TaNb2WTe8 (Imm2) | PET-OMat-S (machine-learned potential) (remark: doubtful: it includes the strain energy of another functional's geometry) | formation energy: -0.33 eV/atom
In2S3 (R-3c), Cu substituting for In, 1 in 12 | r2SCAN | net spin magnetization integrated over the cell: 2 μ_B | maximum atom-resolved spin moment: 0.575 μ_B
Ru2GeSi (Fm-3m) | r2SCAN | unit cell dimension a: 5.923 Å
MgSc$_2$Ge$_2$ (magnesium scandium germanide) (P4/mbm), (101) facet, thickness t = 12.0 Å | N12 | WF: 3.21 eV